DFT results

With LAK ΔSCF on r²SCAN geometries, we obtain for a Zn atom (neighbours O at 1.94, 1.97 and 2.02 Å; H at 1.68 Å; nearest metal Zn at 2.94 Å; 1.68 Å from the defect) at an O vacancy holding one H (charge +1; as H on metal; the missing O was bonded to 2 In and 2 Zn; nearest metals Zn at 1.9 Å, In at 2.3 Å, Zn at 2.6 Å, In at 2.7 Å and Zn at 3.1 Å) in non-crystalline In-Zn oxide of metal composition In:Zn = 1:2 (remark: not checked against measurements; a learned potential made the glass; without the cell's charged background, about 0.2 eV higher per unit of positive charge) an EB(Zn 2p) − ⟨EB(Zn 2p, defect-free film)⟩ of 0.46 eV. Calculations on a Zn atom (neighbours O at 1.86, 2.07 and 2.14 Å; H at 1.61 Å; nearest metal Ga at 2.77 Å; 1.61 Å from the defect) at interstitial H (charge -1; as H on metal; nearest metals Zn at 1.6 Å, Zn at 1.8 Å, Zn at 3.1 Å, Zn at 3.2 Å and Ga at 3.3 Å) in non-crystalline Ga-Zn oxide of metal composition Ga:Zn = 1:5 with r²SCAN ΔSCF (remark: not checked against measurements; a learned potential made the glass; usually not the lowest form at this charge; without the cell's charged background, about 0.2 eV higher per unit of positive charge) yield an EB(Zn 2p) − ⟨EB(Zn 2p, defect-free film)⟩ of -0.11 eV.